Computed values

formula & space group & method & density [g/cm³] & energy above competing phases [meV/atom] & cohesive energy [eV/atom] & states at Fermi level [per eV per atom] \\
\hline
La2Ga3 & Cmcm & r²SCAN & 6.31 & -1 & 4.05 & 0.47 \\